DFT results

Cu on Al's site in Al8SbAs7 in F-43m (an ordered alloy, on the 16e site with 3 As + 1 Sb neighbours at a mean 2.49 Å) was studied in DD-RSH-CAM (remark: this charge state isn't settled), where its distance from the Cu atom to its nearest neighbour, As (charge -2) equals 2.41 Å and its displacement of the Cu atom from the lattice site (charge -2) equals 0.13 Å.